Computed values

Q: What does optB88-vdW//r²SCAN+rVV10 give for the reaction O-[C3H9Si]* + InMe3 → O-InMe2* + [C3H9Si]Me (InMe3 = trimethylindium) at a full inhibitor layer of (dimethylamino)trimethylsilane (bound by SiMe3(NMe2) + H* → SiC3H9* + C2H7N; 2.5 per nm²) on amorphous HfO₂ with 6.7 OH/nm² (lateral cell area: 1.19 nm²) (remark: not checked against measurements; from a constrained structure, not a true saddle; one patch of a glass that a learned potential made)?
A: The transition-state energy (relative to the separated reactants) is 0.96 eV and the activation barrier (from the adsorbed state) is 1.62 eV.

Q: What does transition-state theory on r²SCAN+rVV10 give for bis(cyclopentadienyl)dimethylhafnium adsorbed on a full inhibitor layer of butanethiol (bound by BuSH → C4H9S* + ½ H2; 6.1 per nm²) on clean W(110) (lateral cell area 1.48 nm², under 10 Pa of gas) (remark: not checked against measurements; with estimated vibrations)?
A: The log10 of the equilibrium fractional coverage by the intact molecule, ignoring reactions (250 °C) is -10.6.